formula; system; method; longest distance from O to its first shell of neighbours [Å]; mean transverse strain [%]
scrutinyite (lead dioxide); -1% [100] uniaxial strain; r²SCAN; 2.230; 0.467